DFT results

Al(C2H5)3Cl* dissociation into Al(C2H5)2Cl* and C2H5* on the Al/Ir-terminated IrAl(110) surface
functional: harmonic transition-state theory on r2SCAN+rVV10//rev-vdW-DF2
remark: the same calculation in rev-vdW-DF2 missed its lab check on barriers; the barrier may be far too high, as the path may not begin at the reactant's lowest pose; the path may not begin at the reactant's pose; no saddle was found on the path
log10 of the reverse rate coefficient in s⁻¹ per surface site at 300 °C, for unit coverages of the reacting species: 1.1